First-principles data

compound; symmetry; theory; bulk elastic modulus [GPa]
Pr6SiN4; Cmcm; r2SCAN; 98
La3AgSn3; C2/m; PBEsol; 65
Mg6In2N; P4/mmm; PBEsol; 55
Eu3Rh; Pnma; r2SCAN; 31
ScCuSn; P63mc; r2SCAN+rVV10; 96
Pd6BiSb; Pmma; r2SCAN; 148
AgCrP2Se6; C2/c; r2SCAN+rVV10; 31
ScHf3N4; Pm-3m; r2SCAN+rVV10; 273
Rh3Ge2Si; P1; r2SCAN; 80
Ba4Sc3O10; I4/mmm; r2SCAN; 111
tetragonal spinel cobalt manganite; -; r2SCAN; 154
MnCo4Ga3; Fmm2; r2SCAN; 166
Hf2Zr2Al3; P6/mmm; r2SCAN; 119
Mn3O5(OH); Cm; r2SCAN; 152
LiCu2PSe4; I-42m; r2SCAN+rVV10; 57
MnIr5; Cmmm; r2SCAN; 307
Lu17PdAl6O36; P1; r2SCAN; 174
MgGa2SiN4; Pmn21; r2SCAN+rVV10; 196
ZrMoO4; I41/amd; r2SCAN+U+rVV10; 276
BaFe12O19 (barium hexaferrite); P63/mmc; r2SCAN+U; 182
Mg8In; I4/mmm; r2SCAN; 42
Y3GeN; Cmcm; r2SCAN; 94
Sr4CoO6; R-3c; r2SCAN+rVV10; 110
KAuO; I4/mmm; r2SCAN; 35
Re7Co3; P21; r2SCAN; 326
Nb6OsPd; Pm-3; r2SCAN; 217
Mn2TiO6; P-31m; r2SCAN; 247
WRu2; Cmcm; r2SCAN; 328
SrSc2O2; I4/mmm; r2SCAN+rVV10; 46
MgCdGe2As4; I-4; r2SCAN+rVV10; 63
Zr4C3N; R-3m; r2SCAN; 237
HoRh6Sb4; P-6m2; r2SCAN; 169